Simulation summary

polar o-phase (Pca21) Hf$_{0.5}$Zr$_{0.5}$O$_{2}$ (110) film with 8 layers of metal ions and vacuum on both sides, polar axis c, Hf and Zr in alternate planes, with 2 H2O taken up on each face per 37 Å² cell by PBEsol on r2SCAN+rVV10 geometries (remark: not checked against measurements; sensitive to the arrangement of H) -> magnitude of the vacuum-level step across the film 0.12 eV
freestanding (100)-oriented antipolar Pbca HfO$_{2}$ thin film with a thickness of 6 cation layers, indexed on a 10.0 × 5.2 × 5.0 Å cell, with 1 × (O replaced by NH) on each face per 26 Å² cell by LDA on r2SCAN+rVV10 geometries (remark: not checked against measurements; sensitive to the arrangement of H) -> magnitude of the vacuum-level step across the film 0.00 eV